Computed values

Q: What does r2SCAN give for Cu2IrOsO6 (space group R-3) (remark: doubtful: it includes the strain energy of another functional's geometry)?
A: The enthalpy of mixing ΔH_mix from the R-3c end members CuOsO3 and CuIrO3 is -18.01 meV/atom.